Simulation summary

According to DFT-LDA, wurtzite GaN with Gd on 41.7% of the cation sites (stress-free, one quasi-random Ga28Gd20N48 cell, lowest unconstrained path found for polarization reversal in 48 formula units) (remark: not checked against measurements) has a ferroelectric switching barrier of 47.2 meV per formula unit. According to DFT-LDA, B-doped wurtzite AlN with B on 2.08% of cation sites (zero external stress, single Al47BN48 SQS cell, lowest-lying free (unconstrained) switching path found, 48-f.u. cell) (remark: not checked against measurements) has a ferroelectric switching barrier of 90.9 meV per formula unit. According to DFT-LDA, polar o-ZrO2 with 6.25% of the cations replaced by Ge (film orientation (111), biaxial strain -2%, one Zr30Ge2O64 SQS, switching path: uniform, via tetragonal) (remark: not checked against measurements) has a ferroelectric switching barrier of 6.6 meV per formula unit, an energy difference between the reversed and initial states at fixed dopant positions of -4.0 meV per formula unit and a c-axis spontaneous polarization, half the polarization change on switching of 50.7 μC/cm2. According to HSE06 on r²SCAN+rVV10 geometries, B-doped wurtzite GaN with B on 4.17% of cation sites ((0001) film, in-plane biaxial strain 0%, a single quasi-random Ga46B2N48 configuration, best (lowest) unconstrained path found for reversing P in 48 f.u.) (remark: not checked against measurements) has a ferroelectric switching barrier of 107.1 meV per formula unit. At the HSE06 on r²SCAN+rVV10 geometries level, polar o-Hf0.5Zr0.5O2 with 6.25% of the cations replaced by Sc and 1.56% of the O sites left vacant as compensation (ε = +2% (biaxial), (001) film, Hf15Zr15Sc2O63 SQS supercell, uniform P reversal, spacer and polar layers trading places) (remark: not checked against measurements; the path passes a structure below both polar states; may be too low, as this method's own top may lie elsewhere) shows a ferroelectric switching barrier of 10.3 meV per formula unit. At the RPA@r²SCAN on r²SCAN+rVV10 geometries level, ZrO2 in the polar orthorhombic Pca2_1 phase (stress-free, uniform polarization reversal with the polar and spacer layers swapping roles) (remark: not checked against measurements; the band's highest image may be no saddle; another path to the same state is lower) shows a ferroelectric switching barrier of 101.7 meV per formula unit. According to r²SCAN+rVV10, In-doped wurtzite GaN with In on 33.3% of cation sites (ε = -1% (biaxial), (0001) film, Ga32In16N48 SQS supercell, collective wurtzite-to-wurtzite inversion via the layered-hexagonal geometry) (remark: not checked against measurements) has a ferroelectric switching barrier of 568.7 meV per formula unit, an energy difference between the reversed and initial states at fixed dopant positions of 0.2 meV per formula unit and a c-axis spontaneous polarization, half the polarization change on switching of 128.2 μC/cm2. According to HSE06 on r²SCAN+rVV10 geometries, polar orthorhombic (Pca21) Hf0.5Zr0.5O2 with Sn on 6.25% of the cation sites and uncompensated vacancies on 1.56% of the O sites (stress-free, one quasi-random Hf15Zr15Sn2O63 cell, uniform polarization reversal with the polar and spacer layers swapping roles) (remark: not checked against measurements; may be too low, as this method's own top may lie elsewhere; another path to the same state is lower) has a ferroelectric switching barrier of 39.3 meV per formula unit.